CuAgF$_{6}$ in P312 was studied in PBEsol, where its enthalpy of formation equals -1.2 eV/atom.